Computed values

## low-density amorphous InGaZnO4 (5.53 g/cm³), O atom (of a hydroxyl; neighbours Zn at 1.96 Å (which has 5 O), In at 2.14 Å (5 O); H at 0.987 Å; 0.99 Å from the defect) at interstitial H (charge -1; as a hydroxyl; nearest metals Zn at 2.3 Å, In at 2.6 Å, Zn at 2.9 Å, In at 2.9 Å and Ga at 2.9 Å)
DFT (r2SCAN) results
remark: not checked against measurements; a learned potential made the glass; metals trap two of the electrons, and in HSE06 such forms are almost never as stable as charge +1; without the cell's charged background, about 0.2 eV higher per unit of positive charge; with the core hole its sign may differ
initial-state O 1s binding-energy shift (relative to its element's mean in the defect-free film): 0.22 eV
initial-state O 1s binding-energy shift (relative to the same atom without the defect): -0.35 eV